DFT results

With PBEsol on HSE06 geometries, we obtain for the B(Ga)-V(As) complex in GaAs (charge state 0, total spin 1/2, point group approx. Cs) (remark: this charge is never the stable one) a N↑ − N↓ summed over all As atoms of 0.21 electrons, a N↑ − N↓ summed over all B atoms of 0.48 electrons and a N↑ − N↓ summed over all Ga atoms of 0.31 electrons.

With HSE06, we obtain for As on N's site next to Fe on Ga's site in wurtzite GaN (space group P63mc) (charge -1, spin 2, about C1 symmetry) a N↑ − N↓ summed over all As atoms of 0.05 electrons, a N↑ − N↓ summed over all Fe atoms of 3.54 electrons, a N↑ − N↓ summed over all Ga atoms of 0.10 electrons and a N↑ − N↓ summed over all N atoms of 0.31 electrons.

Calculations on As on Si's site next to Se on Si's site in diamond cubic Si (space group Fd-3m) (charge 0, spin 1/2, about C3v symmetry) with DD-PBE0 on HSE06 geometries (remark: probably depends on the cell's size) yield a N↑ − N↓ summed over all As atoms of 0.01 electrons, a N↑ − N↓ summed over all Se atoms of 0.03 electrons and a N↑ − N↓ summed over all Si atoms of 0.97 electrons.